First-principles data

1. tetragonal AlGaTe$_2$ in P4/mmm: GGA-PBEsol (remark: doubtful) formation energy referenced to the Fm$\bar{3}$m phases of GaTe and AlTe -7.908 meV/atom